InB3As4 (R3m), at 10 GPa by r²SCAN+rVV10 -> volume per atom 15.1 A^3/atom
intermetallic AuInSn (Pmn2$_{1}$) by MACE-MPA-0 (machine-learned potential) -> volume per atom 25.4 A^3/atom
barium scandium bismuth oxide (Ba$_{2}$ScBiO$_{6}$) (Fm$\bar{3}$m) by MACE-MPA-0 (machine-learned potential) -> volume per atom 15.3 A^3/atom
rubidium aluminum telluride (RbAlTe$_{2}$) (I4/mcm) by DFT (LDA) -> volume per atom 31.7 A^3/atom
tungsten cobalt boride (WCo$_{2}$B$_{4}$) (Immm) by DFT-PBEsol -> volume per atom 8.1 A^3/atom
Mg4 S1 Se2 Te1 (C2/m) by PET-OMAD-S (machine-learned potential) -> volume per atom 20.9 A^3/atom
platinum(IV) oxide (R$\bar{3}$m) by r²SCAN+rVV10 -> volume per atom 11.9 A^3/atom
intermetallic SrPt$_{2}$ZnAl (I$\bar{4}$m2) by DFT-PBEsol -> volume per atom 19.3 A^3/atom
Hg2 Mn2 S3 Te1 (Pm) by MACE-MPA-0 (machine-learned potential) -> volume per atom 25.0 A^3/atom
hafnium monosulfide (I4$_{1}$md), -2% biaxial strain parallel to (001) by HISS -> volume per atom 16.5 A^3/atom
S7 Se3 Sn3 Zr2 (P3m1) by rVV10 -> volume per atom 24.3 A^3/atom
Sn3SiGe4 (Amm2), -0.5% biaxial strain in the (100) plane by GFN1-xTB (tight binding) -> volume per atom 25.9 A^3/atom
C1 Se1 Ti1 Zr1 (R3m) by DFT (LDA) -> volume per atom 14.3 A^3/atom
K3NbSeTe3 (R3m) by DFT-r2SCAN -> volume per atom 38.0 A^3/atom
radium aluminum bromide (RaAl$_{2}$Br$_{6}$) (R3) by r²SCAN+D3(BJ)-ATM+SOC -> volume per atom 37.2 A^3/atom
intermetallic Sc$_{2}$Pt$_{3}$Al (R$\bar{3}$m) by DFT-r2SCAN -> volume per atom 16.9 A^3/atom
indium gallium phosphide (In$_{2}$GaP$_{3}$) (I$\bar{4}$m2), pressure: 1 GPa by DFT-PBEsol -> volume per atom 23.2 A^3/atom
Cd1 O6 Se1 Sn1 (P312) by B1WC -> volume per atom 12.0 A^3/atom
intermetallic BaPdCuGa (R3m), -1.5% biaxial strain parallel to (0001) by r²SCAN+SOC -> volume per atom 22.9 A^3/atom
intermetallic Ag$_{10}$PtAu (Fmmm), +3% biaxial strain parallel to (100) by DFT-HSE06 -> volume per atom 18.0 A^3/atom
HfPtCu2 (P4/mmm) by SCAN -> volume per atom 14.7 A^3/atom
Al6 Ru1 Si2 (P$\bar{6}$2m) by DFT-r2SCAN -> volume per atom 15.8 A^3/atom
Nb8AsP7 (Cmm2), at 3 GPa by DFT-r2SCAN -> volume per atom 15.9 A^3/atom
intermetallic ZrCu$_{2}$Ga (Fm$\bar{3}$m), uniaxial strain ∥ [111]: -0.75% by DFT-PBEsol -> volume per atom 14.5 A^3/atom
lanthanum cobalt boride (LaCo$_{3}$B$_{2}$) (P6/mmm) by DFT-HSE06 -> volume per atom 11.1 A^3/atom
magnesium zinc oxide (Mg$_{2}$ZnO$_{3}$) (P2$_{1}$/m) by DFT-PBEsol -> volume per atom 9.5 A^3/atom
Br1 Cl1 H2 K4 (P2/m), pressure: 8 GPa by DFT-PBEsol -> volume per atom 20.6 A^3/atom
Hg8 S6 Se1 Te1 (Pm) by DFT (LDA) -> volume per atom 26.2 A^3/atom
lead mercury sulfide (PbHgS$_{2}$) (P3m1) by DFT-r2SCAN -> volume per atom 30.3 A^3/atom
BaLaS2F (P4/nmm) by revPBE0 -> volume per atom 26.7 A^3/atom
intermetallic Ta$_{8}$Al (I4/mmm), +1% biaxial strain parallel to (001) by EAM (force field) -> volume per atom 18.2 A^3/atom
As1 Ga1 In4 P4 (I$\bar{4}$m2), pressure: 2 GPa by DFT (LDA) -> volume per atom 23.7 A^3/atom